Compound & System & Theory & Remark & Segregation energy at the most stable site, relative to a substitutional site in bulk Ru (negative = favorable segregation) [eV] \\
\hline
Mo at the (11-21)[1-100] symmetric tilt grain boundary of hcp Ru & Γ = 1/0.84 atoms/nm² & RPBE & the same calculation in r2SCAN missed its lab check & -0.16 \\